crystal; symmetry; method; volume [Å³ per atom]
BaSrNiMoO6; No. 216; AM05; 12.5